{"formula": "Si2GeSn(11-20) surface", "sg": "P3m1, No. 156", "case": "H-terminated 6.2 Å slab", "xc": "r2SCAN", "CBM depth below vacuum [eV]": 3.16}
{"formula": "WSSe", "sg": "P-3m1, No. 164", "case": "nanosheet, 4 monolayers", "xc": "PET-MAD-S 1.6+D3(BJ) (machine-learned potential)", "cleaving energy [J/m²]": 0.47}
{"formula": "shcherbinaite (V2O5)", "case": "(0 1 0) slab, thickness t = 11.7 Å", "experimental value": "V2O5 (Pmmn): electron affinity = 6.46 eV", "xc": "HSE06", "CBM depth below vacuum [eV]": 5.05}
{"formula": "Sc2AlInN4", "sg": "Pmm2, No. 25", "xc": "PBE", "remark": "doubtful", "hole effective mass (harmonic mean over directions) [m0]": 0.613}
{"formula": "SiSe2", "sg": "Ibam", "case": "B substituting for Si, 8.33% B", "xc": "PBE+D3(BJ)", "remark": "doubtful: the moment doesn't fit the electron count, so bands are partly filled on this k-mesh", "total spin moment per cell [Bohr magnetons]": 0.878, "maximum spin magnetic moment on a single atom [Bohr magnetons]": 0.072}
{"formula": "MgCuSn", "sg": "F-43m", "case": "(110) surface, 4.4 Å film", "xc": "LDA", "remark": "doubtful: it includes the strain energy of another functional's geometry", "E_surf [J/m²]": 1.00}
{"formula": "RbLiO(11-20) surface", "sg": "P63/mmc, No. 194", "case": "thickness t = 6.8 Å", "xc": "LDA", "ionization potential (IP) [eV]": 2.28}
{"formula": "InAlN2", "sg": "P3m1, No. 156", "case": "Cd_Al (site 1 of 3), site fraction 1/9", "xc": "PBE", "substitution energy [eV]": 4.33}